DFT results

adsorbed SiCl₂ on alpha-cristobalite SiO₂(101), 4.9 single SiOH/nm², coverage 0.61 per nm², reacted: SiOHCl2 (with OH from the surface, on Si)
functional: HSE06-D3//r²SCAN+rVV10
remark: the same calculation in r2SCAN+rVV10 missed its lab check; other products may be lower
energy of reactive adsorption from the gas phase, negative for exothermic adsorption: -1.96 eV

O-doped Σ3 (112)[1-10] symmetric tilt grain boundary of fcc Rh, solute at its minimum-energy site, area per solute 0.71 nm²
functional: r2SCAN
nearest Rh neighbour distance from the O solute: 2.01 Å
q_Bader of the O solute: -0.91 e
O solute Voronoi volume: 10.9 Å^3

aqueous equilibrium C2H5O7P2³⁻ ⇌ C2H4O7P2⁴⁻ + H⁺, ligand, in any protonation state: 1-hydroxyethane-1,1-diphosphonate
functional: r²SCAN-D4/SMD//B3LYP-D4 with no outer waters and a literature proton hydration energy
remark: the same calculation in ωB97M-V/SMD missed its lab check; the method's mean absolute error on like measurements is 3.4 log units
dissociation constant (pKa, 25 °C): 21.2

amorphous InGaZnO4, O atom (bonded to 1 In, 1 Ga and 1 Zn; 2.49 Å from the defect) at interstitial H (charge -1; as a hydroxyl; nearest metals Zn at 2.6 Å, Zn at 2.7 Å, In at 2.7 Å, Ga at 3.1 Å and Ga at 3.3 Å)
functional: r2SCAN
remark: such values missed their lab check; a learned potential made the glass; metals trap two of the electrons, and in HSE06 such forms are almost never as stable as charge +1; includes a lasting rearrangement of the glass
¹⁷O quadrupole coupling constant (C_Q): -4.82 MHz
EFG tensor asymmetry: 0.89